Simulation summary

Task: estimate the r2SCAN meta-GGA result for the O_C defect (site 3 of 3) in TaNb5C6 in R32 (site fraction 1/12).
Answer: substitution energy -2.3 eV

Q: What does SevenNet-l3i5 (machine-learned potential) give for K2RbAg3O6 in P2/m?
A: The transverse speed of sound in a polycrystal is 1.868 km/s and the elastic Debye temperature is 239.0 K.

Q: What does BEEF-vdW give for a neutral Ta vacancy (site 5 of 5) in Ta5WCN5 in Pm (24-atom cell)?
A: The density of states within about 0.4 eV of the Fermi level is 0.248 states/eV per atom.

Q: What does optPBE-vdW give for the Cr_Au defect in L10 AuCu (site fraction 1/16)?
A: The density of states within about 0.4 eV of the Fermi level is 0.300 states/eV per atom, the spin polarisation near the Fermi level is -3.81 % and the largest spin moment on one atom is 3.358 μB.

Task: estimate the GGA-PBEsol result for ordered Zr0.75Ti0.25N in I4/mmm.
Answer: volume 11 Å³/atom

Task: estimate the MACE-MPA-0 (machine-learned potential) result for a (110) slab of AcOH in F-43m (8.3 Å thick film).
Answer: surface energy 0.6 J/m2

Task: estimate the GGA-PBEsol result for lithium niobite in R3m.
Answer: formation energy -2.5 eV/atom

Task: estimate the HISS result for the Pd_Cu defect in Co3Cu in P-6m2 (25% Pd doping) (remark: doubtful: the cell isn't fully relaxed).
Answer: density of states within about 0.4 eV of the Fermi level 0.332 states/eV per atom, spin polarisation near the Fermi level -31.46 %, net spin moment of the cell 23.52 μB and largest spin moment on one atom 2.189 μB